Relaxed structures from a DFT study of SiH2CH3 adsorbed on Si-terminated CoSi2(111) precovered with 3.6 CO per nm²

They can include metastable forms and reference structures, such as a clean host or a free molecule. Learned potentials proposed many of the starting structures, and made any amorphous part.

A slab (C5Co36H5O4Si73), relaxed in rev-vdW-DF2 with the first 54 atoms held:
123
Lattice="11.3475 0 0 -5.6737 9.8272 0 0 0 27.5" pbc="T T F"
Si 0 2.184 6
Si 3.783 2.184 6
Si 7.565 2.184 6
Si -1.891 5.46 6
Si 1.891 5.46 6
Si 5.674 5.46 6
Si -3.782 8.735 6
Si 0 8.735 6
Si 3.783 8.735 6
Co 1.891 1.092 6.772
Co 5.674 1.092 6.772
Co 9.456 1.092 6.772
Co 0 4.368 6.772
Co 3.783 4.368 6.772
Co 7.565 4.368 6.772
Co -1.891 7.643 6.772
Co 1.891 7.643 6.772
Co 5.674 7.643 6.772
Si 0 0 7.544
Si 3.783 0 7.544
Si 7.565 0 7.544
Si -1.891 3.276 7.544
Si 1.891 3.276 7.544
Si 5.674 3.276 7.544
Si -3.783 6.552 7.544
Si 0 6.552 7.544
Si 3.783 6.552 7.544
Si 1.891 1.092 9.088
Si 5.674 1.092 9.088
Si 9.456 1.092 9.088
Si 0 4.368 9.088
Si 3.783 4.368 9.088
Si 7.565 4.368 9.088
Si -1.891 7.643 9.088
Si 1.891 7.643 9.088
Si 5.674 7.643 9.088
Co 0 0 9.861
Co 3.783 0 9.861
Co 7.565 0 9.861
Co -1.891 3.276 9.861
Co 1.891 3.276 9.861
Co 5.674 3.276 9.861
Co -3.783 6.552 9.861
Co 0 6.552 9.861
Co 3.783 6.552 9.861
Si 0 2.184 10.633
Si 3.783 2.184 10.633
Si 7.565 2.184 10.633
Si -1.891 5.46 10.633
Si 1.891 5.46 10.633
Si 5.674 5.46 10.633
Si -3.782 8.735 10.633
Si 0 8.735 10.633
Si 3.783 8.735 10.633
Si 7.545 0.026 12.159
Si -1.886 3.282 12.162
Si 1.861 3.293 12.173
Si 5.662 3.263 12.172
Si -0.031 6.55 12.161
Si -3.794 6.576 12.167
Si 3.786 6.569 12.169
Si -1.89 9.823 12.161
Si 5.65 9.821 12.162
Co 3.75 2.18 12.941
Co 1.877 5.491 12.943
Co 5.682 5.454 12.942
Co -0.012 2.166 12.997
Co 7.573 2.204 12.997
Co -1.925 5.469 12.974
Co -0.006 8.727 12.968
Co -3.784 8.754 12.976
Co 3.745 8.758 12.992
Si 1.88 1.094 13.717
Si 5.654 1.101 13.682
Si 9.442 1.101 13.736
Si -0.015 4.38 13.686
Si 3.767 4.374 13.671
Si 7.551 4.38 13.729
Si 5.658 7.649 13.676
Si -1.907 7.652 13.725
Si 1.872 7.654 13.707
Si 3.705 2.188 15.213
Si 5.667 5.436 15.21
Si -1.967 5.492 15.249
Si 1.889 5.526 15.213
Si -0.014 8.713 15.236
Si 0.005 2.167 15.274
Si 7.558 2.231 15.27
Si 3.72 8.746 15.271
Si -3.777 8.77 15.254
Co 5.647 1.11 15.998
Co -0.023 4.393 15.998
Co 3.755 4.382 15.992
Co 5.641 7.653 15.972
Co -1.907 7.662 16.185
Co 1.864 1.111 16.368
Co 9.433 1.109 16.385
Co 7.536 4.377 16.354
Co 1.875 7.666 16.371
Si 3.846 0.025 16.637
Si 7.449 0.066 16.632
Si 5.538 3.24 16.631
Si -1.822 3.348 16.624
Si 1.875 3.41 16.637
Si -0.047 6.506 16.601
Si 3.856 6.504 16.648
Si 5.658 9.723 16.639
Si 7.467 6.621 16.708
C 9.434 1.107 18.13
C 1.796 1.266 18.103
C 7.443 4.203 18.085
C 1.934 7.649 18.109
H -3.802 6.802 18.401
Si -2.301 7.536 18.411
H -2.853 8.72 19.143
O 7.403 4.103 19.246
O 9.434 1.108 19.293
O 1.737 1.372 19.261
H -1.208 5.442 19.263
O 1.953 7.647 19.274
C -1.438 6.437 19.667
H -0.49 6.91 19.967
H -2.07 6.329 20.561

A slab (C5Co36H5O4Si73), relaxed in rev-vdW-DF2 with the first 54 atoms held:
123
Lattice="11.3475 0 0 -5.6737 9.8272 0 0 0 27.5" pbc="T T F"
Si 0 2.184 6
Si 3.783 2.184 6
Si 7.565 2.184 6
Si -1.891 5.46 6
Si 1.891 5.46 6
Si 5.674 5.46 6
Si -3.782 8.735 6
Si 0 8.735 6
Si 3.783 8.735 6
Co 1.891 1.092 6.772
Co 5.674 1.092 6.772
Co 9.456 1.092 6.772
Co 0 4.368 6.772
Co 3.783 4.368 6.772
Co 7.565 4.368 6.772
Co -1.891 7.643 6.772
Co 1.891 7.643 6.772
Co 5.674 7.643 6.772
Si 0 0 7.544
Si 3.783 0 7.544
Si 7.565 0 7.544
Si -1.891 3.276 7.544
Si 1.891 3.276 7.544
Si 5.674 3.276 7.544
Si -3.783 6.552 7.544
Si 0 6.552 7.544
Si 3.783 6.552 7.544
Si 1.891 1.092 9.088
Si 5.674 1.092 9.088
Si 9.456 1.092 9.088
Si 0 4.368 9.088
Si 3.783 4.368 9.088
Si 7.565 4.368 9.088
Si -1.891 7.643 9.088
Si 1.891 7.643 9.088
Si 5.674 7.643 9.088
Co 0 0 9.861
Co 3.783 0 9.861
Co 7.565 0 9.861
Co -1.891 3.276 9.861
Co 1.891 3.276 9.861
Co 5.674 3.276 9.861
Co -3.783 6.552 9.861
Co 0 6.552 9.861
Co 3.783 6.552 9.861
Si 0 2.184 10.633
Si 3.783 2.184 10.633
Si 7.565 2.184 10.633
Si -1.891 5.46 10.633
Si 1.891 5.46 10.633
Si 5.674 5.46 10.633
Si -3.782 8.735 10.633
Si 0 8.735 10.633
Si 3.783 8.735 10.633
Si 7.561 6.551 12.148
Si -0.003 0.015 12.161
Si 3.753 0 12.153
Si 1.876 3.267 12.18
Si 5.68 3.294 12.171
Si 9.428 3.29 12.172
Si -0.014 6.576 12.161
Si 3.759 6.575 12.168
Si 1.882 9.819 12.166
Co 3.788 2.181 12.942
Co 1.864 5.463 12.93
Co 5.663 5.493 12.947
Co -0.034 2.197 12.98
Co 7.553 2.169 12.998
Co -1.894 5.482 12.974
Co -3.797 8.717 12.989
Co -0.036 8.757 12.991
Co 3.79 8.757 12.999
Si 1.879 1.101 13.671
Si 5.659 1.102 13.718
Si 9.442 1.104 13.744
Si -0.015 4.379 13.725
Si 3.768 4.378 13.665
Si 7.547 4.379 13.694
Si -1.909 7.65 13.709
Si 1.873 7.65 13.685
Si 5.66 7.651 13.71
Si 3.817 2.202 15.212
Si 1.863 5.435 15.197
Si -1.888 5.503 15.244
Si 5.629 5.519 15.216
Si -0.042 2.228 15.265
Si 7.527 2.178 15.284
Si -3.809 8.698 15.261
Si 3.8 8.742 15.276
Si -0.07 8.763 15.262
Co 1.876 1.106 15.965
Co 3.769 4.384 15.979
Co 7.541 4.387 16.012
Co 1.863 7.653 15.996
Co -0.025 4.39 16.192
Co 5.655 1.107 16.37
Co 9.428 1.111 16.378
Co -1.92 7.664 16.385
Co 5.644 7.669 16.386
Si 0.074 0.081 16.634
Si 3.67 0.079 16.63
Si 9.391 3.377 16.648
Si 3.666 6.497 16.644
Si 0.056 6.567 16.61
Si 1.862 9.733 16.621
Si 1.951 3.255 16.671
Si 5.639 3.406 16.653
Si 7.531 6.466 16.652
C 9.333 1.02 18.119
C 5.657 1.153 18.114
C -1.914 7.683 18.124
C 5.579 7.666 18.127
H 1.828 3.269 18.367
Si 0.364 4.08 18.403
H -0.311 2.954 19.123
O 9.259 0.942 19.278
O 5.657 1.17 19.277
H 1.616 6.065 19.266
O -1.914 7.689 19.29
O 5.544 7.67 19.29
C 0.845 5.388 19.663
H -0.035 5.992 19.933
H 1.224 4.903 20.574

A slab (C5Co36H5O4Si73), relaxed in rev-vdW-DF2 with the first 54 atoms held:
123
Lattice="11.3475 0 0 -5.6737 9.8272 0 0 0 27.5" pbc="T T F"
Si 0 2.184 6
Si 3.783 2.184 6
Si 7.565 2.184 6
Si -1.891 5.46 6
Si 1.891 5.46 6
Si 5.674 5.46 6
Si -3.782 8.735 6
Si 0 8.735 6
Si 3.783 8.735 6
Co 1.891 1.092 6.772
Co 5.674 1.092 6.772
Co 9.456 1.092 6.772
Co 0 4.368 6.772
Co 3.783 4.368 6.772
Co 7.565 4.368 6.772
Co -1.891 7.643 6.772
Co 1.891 7.643 6.772
Co 5.674 7.643 6.772
Si 0 0 7.544
Si 3.783 0 7.544
Si 7.565 0 7.544
Si -1.891 3.276 7.544
Si 1.891 3.276 7.544
Si 5.674 3.276 7.544
Si -3.783 6.552 7.544
Si 0 6.552 7.544
Si 3.783 6.552 7.544
Si 1.891 1.092 9.088
Si 5.674 1.092 9.088
Si 9.456 1.092 9.088
Si 0 4.368 9.088
Si 3.783 4.368 9.088
Si 7.565 4.368 9.088
Si -1.891 7.643 9.088
Si 1.891 7.643 9.088
Si 5.674 7.643 9.088
Co 0 0 9.861
Co 3.783 0 9.861
Co 7.565 0 9.861
Co -1.891 3.276 9.861
Co 1.891 3.276 9.861
Co 5.674 3.276 9.861
Co -3.783 6.552 9.861
Co 0 6.552 9.861
Co 3.783 6.552 9.861
Si 0 2.184 10.633
Si 3.783 2.184 10.633
Si 7.565 2.184 10.633
Si -1.891 5.46 10.633
Si 1.891 5.46 10.633
Si 5.674 5.46 10.633
Si -3.782 8.735 10.633
Si 0 8.735 10.633
Si 3.783 8.735 10.633
Si 3.779 0.021 12.16
Si 7.549 0.026 12.162
Si 11.326 0.004 12.155
Si 1.895 3.286 12.161
Si 5.642 3.273 12.151
Si 9.444 3.266 12.17
Si -0.01 6.561 12.19
Si 3.783 6.551 12.161
Si 7.537 6.569 12.171
Co 0.006 2.18 12.949
Co -1.923 5.457 12.945
Co 3.76 8.739 12.925
Co -3.797 8.766 12.95
Co 7.532 2.203 12.994
Co 5.659 5.446 12.995
Co 1.902 5.467 12.976
Co -0.002 8.764 12.973
Co 3.766 2.191 13.063
Si 1.868 1.097 13.709
Si 5.662 1.101 13.73
Si 9.446 1.098 13.683
Si -0.014 4.375 13.678
Si 3.769 4.38 13.73
Si 7.55 4.378 13.709
Si -1.909 7.653 13.68
Si 1.879 7.654 13.719
Si 5.656 7.659 13.684
Si 0.004 2.153 15.222
Si -1.954 5.452 15.229
Si 3.75 8.746 15.18
Si -3.831 8.797 15.223
Si 3.713 2.173 15.333
Si 7.565 2.204 15.263
Si 1.892 5.496 15.255
Si 5.664 5.493 15.264
Si 0.006 8.761 15.253
Co 9.433 1.105 16.016
Co -0.027 4.382 15.986
Co -1.916 7.654 15.988
Co 5.647 7.662 16.016
Co 1.871 7.663 16.168
Co 1.863 1.104 16.401
Co 5.649 1.109 16.396
Co 3.758 4.385 16.4
Co 7.541 4.385 16.361
Si 5.658 3.297 16.55
Si 7.633 0 16.642
Si -1.814 3.242 16.649
Si -0.066 6.54 16.595
Si -3.799 6.68 16.65
Si 3.792 6.656 16.644
Si 1.761 3.346 16.659
Si -1.92 9.719 16.662
Si 5.556 9.788 16.669
C 1.858 1.106 18.143
C 5.67 1.183 18.139
C 3.825 4.371 18.144
C 7.59 4.416 18.104
Si 1.735 7.592 18.566
H 1.611 6.156 19.002
H 0.443 8.232 19
O 1.859 1.111 19.306
O 5.677 1.262 19.299
O 3.893 4.342 19.303
O 7.603 4.427 19.266
H 4.074 7.883 19.478
H 3.208 9.437 19.468
C 3.096 8.358 19.643
H 2.81 8.205 20.695

A slab (C5Co36H5O4Si73), relaxed in rev-vdW-DF2 with the first 54 atoms held:
123
Lattice="11.3475 0 0 -5.6737 9.8272 0 0 0 27.5" pbc="T T F"
Si 0 2.184 6
Si 3.783 2.184 6
Si 7.565 2.184 6
Si -1.891 5.46 6
Si 1.891 5.46 6
Si 5.674 5.46 6
Si -3.782 8.735 6
Si 0 8.735 6
Si 3.783 8.735 6
Co 1.891 1.092 6.772
Co 5.674 1.092 6.772
Co 9.456 1.092 6.772
Co 0 4.368 6.772
Co 3.783 4.368 6.772
Co 7.565 4.368 6.772
Co -1.891 7.643 6.772
Co 1.891 7.643 6.772
Co 5.674 7.643 6.772
Si 0 0 7.544
Si 3.783 0 7.544
Si 7.565 0 7.544
Si -1.891 3.276 7.544
Si 1.891 3.276 7.544
Si 5.674 3.276 7.544
Si -3.783 6.552 7.544
Si 0 6.552 7.544
Si 3.783 6.552 7.544
Si 1.891 1.092 9.088
Si 5.674 1.092 9.088
Si 9.456 1.092 9.088
Si 0 4.368 9.088
Si 3.783 4.368 9.088
Si 7.565 4.368 9.088
Si -1.891 7.643 9.088
Si 1.891 7.643 9.088
Si 5.674 7.643 9.088
Co 0 0 9.861
Co 3.783 0 9.861
Co 7.565 0 9.861
Co -1.891 3.276 9.861
Co 1.891 3.276 9.861
Co 5.674 3.276 9.861
Co -3.783 6.552 9.861
Co 0 6.552 9.861
Co 3.783 6.552 9.861
Si 0 2.184 10.633
Si 3.783 2.184 10.633
Si 7.565 2.184 10.633
Si -1.891 5.46 10.633
Si 1.891 5.46 10.633
Si 5.674 5.46 10.633
Si -3.782 8.735 10.633
Si 0 8.735 10.633
Si 3.783 8.735 10.633
Si 7.568 0.01 12.168
Si 11.317 0.014 12.165
Si -1.888 3.277 12.166
Si 1.877 3.302 12.155
Si 5.648 3.295 12.179
Si 3.762 6.545 12.158
Si -3.782 6.572 12.171
Si -0.025 6.557 12.15
Si -1.907 9.814 12.172
Co 3.75 2.18 12.941
Co 7.556 2.209 12.933
Co 0.004 8.732 12.947
Co 0.007 2.205 12.994
Co -1.895 5.452 12.972
Co 1.851 5.48 12.994
Co 5.67 5.487 12.967
Co 3.768 8.717 12.997
Co -3.82 8.757 12.998
Si 1.877 1.105 13.718
Si 5.661 1.103 13.673
Si 9.438 1.101 13.682
Si -0.021 4.376 13.731
Si 3.766 4.375 13.675
Si 7.552 4.379 13.717
Si -1.905 7.651 13.69
Si 1.872 7.654 13.711
Si 5.656 7.652 13.733
Si 3.749 2.15 15.213
Si 7.535 2.228 15.203
Si -1.899 5.425 15.246
Si 5.675 5.48 15.24
Si 0.021 8.749 15.215
Si 0.012 2.209 15.266
Si 1.819 5.5 15.26
Si 3.732 8.713 15.277
Si -3.826 8.783 15.282
Co 5.652 1.106 15.998
Co 9.431 1.095 15.985
Co 3.753 4.378 15.985
Co -1.918 7.656 16.001
Co 7.535 4.395 16.166
Co 1.867 1.1 16.372
Co -0.029 4.37 16.375
Co 1.865 7.652 16.384
Co 5.643 7.653 16.383
Si 7.532 0.126 16.646
Si 1.964 3.324 16.615
Si 5.607 3.263 16.589
Si 3.755 6.455 16.631
Si -3.73 6.566 16.608
Si -0.119 6.62 16.645
Si 11.225 0.064 16.652
Si 9.391 3.185 16.723
Si -1.81 9.79 16.659
C 1.891 1.05 18.115
C 0.154 4.382 18.108
C 5.685 7.606 18.123
C 1.905 7.712 18.125
H 9.159 3.197 18.427
Si 7.905 4.302 18.398
H -2.63 5.376 19.062
O 1.897 1.03 19.279
O 0.27 4.39 19.268
O 5.712 7.558 19.287
O 1.929 7.745 19.287
H 6.492 2.487 19.391
C 6.798 3.5 19.689
H 5.888 4.11 19.812
H 7.32 3.453 20.655

A slab (C4Co36O4Si72), relaxed in rev-vdW-DF2 with the first 54 atoms held:
116
Lattice="11.3475 0 0 -5.6737 9.8272 0 0 0 27.5" pbc="T T F"
Si 0 2.184 6
Si 3.783 2.184 6
Si 7.565 2.184 6
Si -1.891 5.46 6
Si 1.891 5.46 6
Si 5.674 5.46 6
Si -3.782 8.735 6
Si 0 8.735 6
Si 3.783 8.735 6
Co 1.891 1.092 6.772
Co 5.674 1.092 6.772
Co 9.456 1.092 6.772
Co 0 4.368 6.772
Co 3.783 4.368 6.772
Co 7.565 4.368 6.772
Co -1.891 7.643 6.772
Co 1.891 7.643 6.772
Co 5.674 7.643 6.772
Si 0 0 7.544
Si 3.783 0 7.544
Si 7.565 0 7.544
Si -1.891 3.276 7.544
Si 1.891 3.276 7.544
Si 5.674 3.276 7.544
Si -3.783 6.552 7.544
Si 0 6.552 7.544
Si 3.783 6.552 7.544
Si 1.891 1.092 9.088
Si 5.674 1.092 9.088
Si 9.456 1.092 9.088
Si 0 4.368 9.088
Si 3.783 4.368 9.088
Si 7.565 4.368 9.088
Si -1.891 7.643 9.088
Si 1.891 7.643 9.088
Si 5.674 7.643 9.088
Co 0 0 9.861
Co 3.783 0 9.861
Co 7.565 0 9.861
Co -1.891 3.276 9.861
Co 1.891 3.276 9.861
Co 5.674 3.276 9.861
Co -3.783 6.552 9.861
Co 0 6.552 9.861
Co 3.783 6.552 9.861
Si 0 2.184 10.633
Si 3.783 2.184 10.633
Si 7.565 2.184 10.633
Si -1.891 5.46 10.633
Si 1.891 5.46 10.633
Si 5.674 5.46 10.633
Si -3.782 8.735 10.633
Si 0 8.735 10.633
Si 3.783 8.735 10.633
Si 7.556 0.029 12.162
Si -1.887 3.27 12.161
Si 1.863 3.292 12.177
Si 5.66 3.263 12.177
Si -0.026 6.549 12.167
Si -3.796 6.576 12.167
Si 3.788 6.566 12.177
Si -1.888 9.826 12.167
Si 5.641 9.825 12.162
Co 3.751 2.179 12.949
Co -1.922 5.456 12.947
Co 1.879 5.488 12.948
Co 5.682 5.455 12.948
Co 0.008 8.733 12.946
Co -3.796 8.764 12.946
Co -0.013 2.166 12.996
Co 7.574 2.202 12.998
Co 3.749 8.755 12.998
Si 1.877 1.097 13.722
Si 5.658 1.098 13.691
Si -0.015 4.379 13.691
Si 3.769 4.376 13.685
Si 7.553 4.378 13.721
Si 5.662 7.649 13.691
Si -1.905 7.652 13.682
Si 1.873 7.653 13.723
Si 9.442 1.101 13.75
Si 3.712 2.172 15.231
Si 5.696 5.446 15.229
Si -1.96 5.478 15.219
Si 1.869 5.526 15.23
Si -0.006 8.709 15.218
Si -3.782 8.785 15.219
Si 0.001 2.168 15.279
Si 7.553 2.233 15.279
Si 3.721 8.742 15.279
Co 5.643 1.105 16.003
Co -0.022 4.387 16.002
Co 3.759 4.382 15.998
Co -1.916 7.659 16.008
Co 5.652 7.653 16.002
Co 1.862 1.11 16.358
Co 9.43 1.107 16.378
Co 7.538 4.377 16.359
Co 1.87 7.657 16.356
Si 7.442 0.057 16.634
Si 5.549 3.24 16.643
Si -1.826 3.354 16.637
Si 1.876 3.401 16.642
Si 3.851 6.502 16.646
Si 5.66 9.733 16.637
Si -0.114 6.518 16.652
Si -3.803 6.665 16.652
Si -1.832 9.788 16.654
C 9.429 1.111 18.127
C 1.88 1.163 18.102
C 7.485 4.371 18.104
C 1.892 7.62 18.101
O 9.427 1.115 19.288
O 1.88 1.19 19.264
O 7.462 4.362 19.265
O 1.904 7.609 19.263
